1. S2 Se2 Sn3 Te2 (P3m1), ordering with P3m1 symmetry, 0% of pairs unlike: PET-OMat-S (machine-learned potential) (remark: doubtful: it includes the strain energy of another functional's geometry) ΔE relative to the P3m1 ordered structure (33% unlike pairs) -3.549 meV per atom
2. Ga3PAsSb (P3m1), P3m1 order with 8% unlike pairs: r²SCAN-L (remark: doubtful: it includes the strain energy of another functional's geometry) ΔE relative to the P3m1 ordered structure (33% unlike pairs) -1.059 meV per atom